DFT results

The (001) surface of Pb3S2Br2 [C2/m] (7.6 Å film) was studied in DFT-r2SCAN, where its electron affinity equals 3.6 eV.